- Au at the Σ19 (116)[1-10] STGB in bcc Mo, substituting for Mo 0.9 Å from the boundary plane, one solute atom per 0.61 nm²: DFT (r2SCAN) (remark: this method missed its lab check) segregation energy from a substitutional site in bulk Mo (negative if bound) -0.97 eV
- P at the coincidence interface of Mo(110) with two sheets of graphene, one solute atom per 1.12 nm², matched at 16:22 surface cells, rotated by 6.2°, graphene strained by -0.1% and -2.6%: RPBE+D4 (remark: not checked against measurements; an idealized interface, with no sites tried inside the graphene; its dispersion energy is unsure; its electronic state is unsure) segregation energy from a substitutional site in bulk Mo (negative if bound) (most stable site) -1.65 eV
- Pd at the coincidence interface of Mo(110) with O-terminated α-quartz SiO2(0001), one solute atom per 1.19 nm², matched at 17:6 surface cells, rotated by 4.7°, SiO2 strained by -0.9% and -4.3%: DFT (r2SCAN) (remark: not checked against measurements; an idealized interface, with no sites tried inside the SiO2; the partner has distorted) segregation energy from a substitutional site in bulk Mo (negative if bound) (most stable site) -1.71 eV